Computed values

formula; space group; case; method; remark; result; experimental value
WMo2Pt; Ama2; on the lattice of TiMo2Pt; HSE06 hybrid DFT; -; density of states within about 0.2 eV of the Fermi level 0.697 states/eV per atom; -
Al2Hf4CF; P-3m1; -; DFT-LDA; -; density of states within about 0.2 eV of the Fermi level 0.482 states/eV per atom; -
VNi2Zn; P4/mmm; -; DFT (PBEsol); -; "density of states within about 0.2 eV of the Fermi level 0.652 states/eV per atom; mean Fermi velocity 3.755 10⁵ m/s; shear modulus (Hill average) 85.54 GPa; Young's modulus (Hill average) 224.2 GPa; elastic constant C11 335.7 GPa; elastic constant C12 95.15 GPa"; -
ZnPd3; P-6m2; -; rSCAN; -; "density of states within about 0.2 eV of the Fermi level 0.820 states/eV per atom; mean Fermi velocity 3.900 10⁵ m/s"; -
AuTiZr2; P4/mmm; biaxially strained by +1.6% in the (100) plane; DFT (PBEsol); -; "density of states within about 0.2 eV of the Fermi level 0.885 states/eV per atom; energy relative to the unstrained cell 5.473 meV/atom; mean in-plane stress, positive in tension 2.864 GPa"; -
trigonal BaSi2; P-3m1; -; DFT (PBEsol); -; "density of states within about 0.2 eV of the Fermi level 0.378 states/eV per atom; mean Fermi velocity 5.919 10⁵ m/s"; -
AgCu3; Pmmm; -; DFT (PBEsol); -; "density of states within about 0.2 eV of the Fermi level 0.280 states/eV per atom; mean Fermi velocity 10.41 10⁵ m/s; shear modulus (Hill average) 42.66 GPa; Young's modulus (Hill average) 116.8 GPa; Poisson's ratio (Hill average) 0.369; longitudinal speed of sound in a polycrystal 4.597 km/s"; -
VTi3C2Si2; Pmm2; -; HISS; -; density of states within about 0.2 eV of the Fermi level 0.322 states/eV per atom; -
SnAuCa2; P4/mmm; -; r2SCAN meta-GGA; -; "density of states within about 0.2 eV of the Fermi level 0.409 states/eV per atom; Drude plasma energy (mean over directions) 5.711 eV; Drude plasma energy (in the basal plane) 6.562 eV; Drude plasma energy (along c) 3.421 eV; resistivity times mean free path, ρλ (mean over directions) 14.19 10⁻¹⁶ Ω m²; resistivity times mean free path, ρλ (in the basal plane) 10.70 10⁻¹⁶ Ω m²"; -
ZnNiBaAs2; I-4m2; -; HISS+SOC; -; density of states within about 0.2 eV of the Fermi level 0.482 states/eV per atom; -
Sn3Se4Te2; P3m1; -; DFT-LDA; -; density of states within about 0.2 eV of the Fermi level 0.338 states/eV per atom; -
Ni2CaMgP2; P-3m1; -; optB88-vdW; -; density of states within about 0.2 eV of the Fermi level 0.456 states/eV per atom; -
GaMnGe; P4/nmm; biaxially strained by -3.6% in the (100) plane; HSE06 hybrid DFT; -; "density of states within about 0.2 eV of the Fermi level 0.238 states/eV per atom; spin polarisation near the Fermi level -12.87 %; largest spin moment on one atom 3.908 μB"; unstrained GaMnGe (Cu2Sb type, P4/nmm): ordered moment = 1.66 μB (for Mn, M(I) site)
Sr2PtAl2Ga; P-6m2; -; DFT (PBEsol); -; density of states within about 0.2 eV of the Fermi level 0.687 states/eV per atom; -
Ti4GePN2; P-6m2; on the lattice of V4GePN2; DFT (PBEsol); -; density of states within about 0.2 eV of the Fermi level 0.375 states/eV per atom; -
Sc2GeTe; P63/mmc; -; r2SCAN meta-GGA; -; density of states within about 0.2 eV of the Fermi level 0.159 states/eV per atom; -
In5N4P; R3m; P = 20 GPa; r2SCAN meta-GGA; -; density of states within about 0.2 eV of the Fermi level 0.058 states/eV per atom; -
PtRuSc2; P4/mmm; -; vdW-DF3-opt1; -; density of states within about 0.2 eV of the Fermi level 0.259 states/eV per atom; -
RhLaP; P6_3/mmc; -; WC; doubtful: the average over energy may be far from the value at the Fermi level itself, and can even change the other way; density of states within about 0.2 eV of the Fermi level 0.871 states/eV per atom; -
AgSbTe; C2/m; -; WC; -; density of states within about 0.2 eV of the Fermi level 0.245 states/eV per atom; -
CrHf4; I4/m; P = 6 GPa; DFT-LDA; -; density of states within about 0.2 eV of the Fermi level 1.233 states/eV per atom; -
BaTeSe2; P4mm; +2% biaxial strain in the (001) plane; DFT (PBEsol); doubtful: the k-points may have missed a band edge, or a crossing of bands; density of states within about 0.2 eV of the Fermi level 0.080 states/eV per atom; -
InNi6Sb; P-6m2; -; DFT (PBEsol); -; density of states within about 0.2 eV of the Fermi level 0.691 states/eV per atom; -
InZn3O4; I-42m; -; SG4; -; density of states within about 0.2 eV of the Fermi level 0.137 states/eV per atom; -
Nb4AsP3; C2; biaxially strained by +1.5% in the (001) plane; r2SCAN+SOC; -; density of states within about 0.2 eV of the Fermi level 0.119 states/eV per atom; -
Heusler TiPd2Sn; Fm-3m; -; LAK; -; "density of states within about 0.2 eV of the Fermi level 0.583 states/eV per atom; mean Fermi velocity 3.610 10⁵ m/s"; -
SnZnCu2SeTe3; Cm; biaxially strained by +1% in the (001) plane; r2SCAN-L; -; density of states within about 0.2 eV of the Fermi level 0.069 states/eV per atom; -
Au2CaSr; Amm2; -; vdW-DF-cx; -; "density of states within about 0.2 eV of the Fermi level 0.591 states/eV per atom; mean Fermi velocity 5.159 10⁵ m/s"; -
SrMgCuSi2; I-4m2; -; HSE06 hybrid DFT; -; density of states within about 0.2 eV of the Fermi level 0.186 states/eV per atom; -
Sn2PbZnTe4; P2/m; -; HSE06 hybrid DFT; -; density of states within about 0.2 eV of the Fermi level 0.106 states/eV per atom; -
Pb2Si3; R-3m; same cell size and shape as Sn2Si3; DFT (PBEsol); -; density of states within about 0.2 eV of the Fermi level 0.106 states/eV per atom; -
AlB2-type ScB2; P6/mmm; +3% uniaxial strain along [0001], other dimensions held; OFR2; -; "density of states within about 0.2 eV of the Fermi level 0.319 states/eV per atom; mean Fermi velocity 5.960 10⁵ m/s; energy relative to the unstrained cell 10.10 meV/atom; uniaxial stress, positive in tension 10.70 GPa"; -